Calculations on a neutral In-site vacancy (site 2 of 2) in orthorhombic Zn₃In₂Ge₃N₈ (Cmm2) (32 atoms per supercell, pure elements as reference) with LDA (remark: doubtful: it includes the strain energy of another functional's geometry) yield a defect formation energy of 4.1 eV.
Calculations on orthorhombic sodium peroxide (NaO) (Immm) with PBEsol yield a calculated smallest direct gap of 2.190 eV.